DFT results

| Compound | Case | Functional | Remark | NQCC C_Q for ¹⁷O [MHz] |
|---|---|---|---|---|
| amorphous InGaZnO4 quenched at 270 K/ps | O atom (bonded to 2 In, 1 Ga and 1 Zn at 1.90 to 2.23 Å), defect-free, quenched sample 1 | LAK on r²SCAN geometries | such values missed their lab check; a learned potential made the glass | 2.08 |